Computed values

* BaZnSe2 (P42/m): LDA average volume per atom 33.0 Å³ per atom